PBE predicts that ScAuGa in P63mc ((0001) biaxial strain, ε = +1.6%) has a strain perpendicular to the (0001) plane of -2.009 %. PBEsol gives beta-Sn3N4 in P63/m ((0001) biaxial strain, ε = +3%) a strain perpendicular to the (0001) plane of -1.472 %. LDA predicts that Sc2InN3 in P-3m1 ((0001) biaxial strain, ε = +2%) has a strain perpendicular to the (0001) plane of -1.109 %. rev-vdW-DF2 gives SnReSe4 in P-6m2 ((0001) biaxial strain, ε = +1.6%) a strain perpendicular to the (0001) plane of -1.421 %.